Calculated properties

TaWIr2 (space group Pmma) by r²SCAN -> plasma frequency 6.06 eV, vF,rms 6.15 ×10⁵ m/s, figure of merit ρ0λ 8.88 ×10⁻¹⁶ Ω m², plasma frequency along the direction where it is lowest 5.44 eV, largest principal value of ωp 6.49 eV, ρλ product along the best axis 7.77 ×10⁻¹⁶ Ω m²
F12Mn4Rb3 (space group Im-3m) by r2SCAN+U -> plasma frequency 1.80 eV, vF,rms 3.44 ×10⁵ m/s, figure of merit ρ0λ 52.9 ×10⁻¹⁶ Ω m², spin polarisation of the current 100 %
PuRh2Si2 (space group I4/mmm) by r²SCAN -> plasma frequency 1.81 eV, vF,rms 1.94 ×10⁵ m/s, figure of merit ρ0λ 33.3 ×10⁻¹⁶ Ω m², plasma frequency along the direction where it is lowest 1.77 eV, largest principal value of ωp 1.88 eV, ρλ product along the best axis 31.5 ×10⁻¹⁶ Ω m²
BaGe (space group I41/amd) by r²SCAN -> plasma frequency 2.46 eV, vF,rms 6.02 ×10⁵ m/s, figure of merit ρ0λ 50.4 ×10⁻¹⁶ Ω m², plasma frequency along the direction where it is lowest 0.59 eV, largest principal value of ωp 2.98 eV, ρλ product along the best axis 34.4 ×10⁻¹⁶ Ω m²
HfSSb (space group C2/m) by r²SCAN -> plasma frequency 4.25 eV, vF,rms 7.42 ×10⁵ m/s, figure of merit ρ0λ 22.7 ×10⁻¹⁶ Ω m², plasma frequency along the direction where it is lowest 1.61 eV, largest principal value of ωp 5.44 eV, ρλ product along the best axis 15.9 ×10⁻¹⁶ Ω m²
ScTiRuIr (space group F-43m) by r²SCAN -> plasma frequency 2.10 eV, vF,rms 5.09 ×10⁵ m/s, figure of merit ρ0λ 60.5 ×10⁻¹⁶ Ω m²
PbAlIrO6 (space group P-31c) by r²SCAN -> plasma frequency 0.48 eV, vF,rms 1.25 ×10⁵ m/s, figure of merit ρ0λ 293 ×10⁻¹⁶ Ω m², plasma frequency along the direction where it is lowest 0.28 eV, largest principal value of ωp 0.56 eV, ρλ product along the best axis 225 ×10⁻¹⁶ Ω m²
BaGa2Ir3 (space group P6/mmm) by r²SCAN -> plasma frequency 5.56 eV, vF,rms 6.66 ×10⁵ m/s, figure of merit ρ0λ 12.1 ×10⁻¹⁶ Ω m², plasma frequency along the direction where it is lowest 3.94 eV, largest principal value of ωp 7.86 eV, ρλ product along the best axis 6.90 ×10⁻¹⁶ Ω m²